Computed values

HfSiO4 (space group Cmmm), on the lattice of TiSiO4; HSE06; calculated smallest direct gap: 3.349 eV
RuCoSi4 (space group R-3m), under 4 GPa; PBEsol; volume: 13.3 Å³ per atom
In2TeS (space group R-3m); PET-OMAD-S (machine-learned potential) (remark: without LO-TO splitting); highest zone-center phonon: 144 cm⁻¹
Cs4TlNbBr12 (space group R-3m); PBE; formation energy: -1.35 eV per atom
NbMoCo6 (space group P-6m2), -2.25% uniaxial strain along [0001], other dimensions held; PBE; mean distance to the nearest neighbour: 2.467 Å; shortest distance from Co to its first shell of neighbours: 2.426 Å; longest distance from Co to its first shell of neighbours: 2.707 Å
RbSn2Sb3O12 (space group R-3); r2SCAN; volume: 16.7 Å³ per atom
Hf4SSe5Te2 (space group Pm), on the lattice of Mo4SSe5Te2; PBE+D3(BJ); density of states within about 0.4 eV of the Fermi level: 0.588 states/eV per atom
InB2AlN4 (space group P3m1); PET-OMAD-S (machine-learned potential); shear modulus (Hill average): 88.11 GPa; Young's modulus (Hill average): 232.8 GPa; elastic constant C11: 288.6 GPa; elastic constant C12: 188.8 GPa; elastic constant C13: 106.4 GPa; elastic constant C33: 615.4 GPa
Sr3Hf2SnO9 (space group P-3m1), under biaxial strain of +1.6% in the (0001) plane; WC; electron effective mass: 0.39 electron masses
AuInSeTe (space group R3m); SevenNet-0 (machine-learned potential); volume: 31.4 Å³ per atom
Si3Ge2Sn (space group P3m1), +2.25% axial strain along [1-100] at fixed cross-section; PBE (remark: doubtful: the gap is so narrow that the bands may be crossed or inverted); calculated smallest direct gap: 0.018 eV
MoC (space group P6_3/mmc); PBEsol; density: 7.615 g/cm³; mean distance to the nearest neighbour: 2.057 Å; lattice constant a: 3.562 Å; lattice constant c: 4.285 Å; mean distance from the Mo site to its 4 nearest neighbours: 2.078 Å; vs expt.: MoC (hexagonal): density 9.06 g/cm³
KLaSn2O6 (space group P4/mmm); PBE; elastic Debye temperature: 508.9 K
In2B2P3As (space group Pmm2); PBE; density of states within about 0.2 eV of the Fermi level: 0.074 states/eV per atom
CaHfLi2Sn4 (space group P4/mmm), lattice fixed to that of CaHfAg2Sn4; PBEsol (remark: doubtful); density of states within about 0.2 eV of the Fermi level: 0.391 states/eV per atom
Fe3AlSi (space group Pm-3m); PBEsol; elastic constant C11: 344.4 GPa; elastic constant C12: 15.03 GPa; elastic constant C44: -4.56 GPa; largest spin moment on one atom: 1.730 μB